## ScRh4Zn3 in R-3m
r2SCAN, from the Fermi surface results
⟨ωp⟩: 5.23 eV

## K2SnNb3O9 in Pmm2
r2SCAN, from the Fermi surface results
⟨ωp⟩: 2.27 eV

## Na2Hf3S6 in C2/m
r2SCAN, from the Fermi surface results
⟨ωp⟩: 3.58 eV

## MgHf3S6 in C2/m
r2SCAN+rVV10, from the Fermi surface results
⟨ωp⟩: 3.86 eV